DFT results

compound & symmetry & theory & remark & result & lab value \\
\hline
Pb$_{2}$Eu$_{2}$O$_{7}$ & Fd-3m & HSE & - & calculated band gap 2.23 eV & - \\
Ca$_{2}$ZrF$_{8}$ & I-42m & r²SCAN & - & electron mass (in the ab plane) 13 m_e; electron mass (along c) 8.3 m_e & - \\
CaCoIn$_{5}$ & P4/mmm & r²SCAN & - & quadrupole coupling size (Co) 8.21 MHz; highest NQR line (Co) 1.76 MHz & - \\
BaCaZr$_{8}$(PO$_{4}$)$_{12}$ & P-1 & r²SCAN & - & electron density of states mass 7.0 m_e; effective density of conduction states at 300 K 4.7e+20 per cm³; distance to the next conduction band 0.05 eV; hole mass 32 m_e; hole density of states mass 19 m_e; effective density of valence states at 300 K 2.1e+21 per cm³ & - \\
SO$_{3}$ & Ama2 & r2SCAN+rVV10 & - & energy above hull 34 meV/atom; cohesive energy 4.04 eV/atom; density 2.65 g/cm³ & SO3 (phase not stated): cohesive energy = 1480.8 kJ/mol (298 K), density = 2.29 g/cm³ (298 K) \\
CsPuGeTe$_{3}$ & P2$_{1}$/m & r2SCAN+rVV10 & - & effective density of valence states at 300 K 1.4e+20 per cm³; distance to the next valence band of its spin 0.00 eV; distance to the valence top of the other spin 0.44 eV & - \\
Rb$_{2}$MoBr$_{6}$ & Fm-3m & r2SCAN+U+rVV10 & - & formation energy -1.33 eV per atom & - \\
Zr$_{6}$FeTe$_{2}$ & P-62m & r²SCAN & - & site moments (Fe) 1.81 μB & - \\
PbNiPuO$_{6}$ & P-31c & r2SCAN+U & - & electrons per atom (filled shells, Pu 6d) 1.6; band centre from the valence band top (filled shells, Pu 6d) -3.93 eV; electrons per atom (filled shells, Pu 5f) 4.7; band centre from the valence band top (filled shells, Pu 5f) -1.96 eV; electrons per atom (filled shells, O 2p) 4.7; band centre from the valence band top (filled shells, O 2p) -2.72 eV & - \\
NaTl$_{3}$Fe$_{2}$Cl$_{8}$ & C2 & r2SCAN+U+rVV10 & - & sizes of spin moments (with spin-orbit coupling, Fe) 3.47 μB & - \\
AlGeTe & R-3m & r2SCAN with spin–orbit coupling & - & valence spin splitting 0.00 meV; valence spin splitting coefficient α 0.00 eV Å; conduction spin splitting 0.00 meV; conduction spin splitting coefficient α 0.00 eV Å & - \\
KTeI$_{3}$ & P1 & r2SCAN+rVV10 & - & mean Bader charge (K) 0.85 e; mean Bader charge (Te) 0.42 e; mean Bader charge (I) -0.42 e & - \\
SrMgSb2 & P4/nmm & r2SCAN+rVV10 & - & mean Bader basin volume (Sr) 20.8 Å³; mean Bader basin volume (Mg) 7.2 Å³; mean Bader basin volume (Sb) 45.3 Å³ & - \\
Y$_{3}$Pd$_{2}$Al$_{9}$ & Immm & r²SCAN & - & calculated band gap 0.00 eV & - \\
V5Mo4Au & P4/mmm & r²SCAN & metallic, and in good metals electrons carry most of the heat & bulk over shear modulus 2.95; longitudinal sound speed 5.72 km/s; transverse sound speed 2.76 km/s; mean sound speed 3.11 km/s; Debye temperature 378 K; minimum lattice thermal conductivity 1.0 W/(m K) & - \\
YScMgGa & F-43m & r²SCAN & - & states at the Fermi level 0.62 per eV per atom & - \\